First-principles data

According to optB86b-vdW, Tl<sub>5</sub>BiO<sub>4</sub> in P2/m, #10 has a density ρ of 10.23 g/cm³ and a decomposition energy ΔE<sub>d</sub> (compound minus competing phases) of 69 meV atom⁻¹.
At the r2SCAN level, TiPN<sub>3</sub> in Cc, #9 (non-spin-polarized) shows a density ρ of 3.06 g/cm³ and a cohesive energy of 5.45 eV/atom.
At the r2SCAN level, HfAuAl in Pnma, #62 shows a density ρ of 12.39 g/cm³, a cohesive energy of 5.05 eV/atom and a DOS at the Fermi level of 0.42 per eV per atom.
At the rev-vdW-DF2 level, strontium mononitride (SrN) in C2/m, #12 shows a density ρ of 4.01 g/cm³, a decomposition energy ΔE<sub>d</sub> (compound minus competing phases) of -3 meV atom⁻¹ and a DOS at the Fermi level of 0.43 per eV per atom.